Computed values

- La2Au6Cd in Fmmm, no spin: r²SCAN density 13.17 g/cm³, cohesive energy (E_coh) 3.92 eV atom⁻¹, DOS at the Fermi level 0.497 per eV per atom